DFT results

With TASK, we obtain for amorphous InLaO_x with In/La = 5/1 (atomic ratio) (remark: a learned potential made the glass; not checked against measurements) an average effective electron mass of 0.310 m0.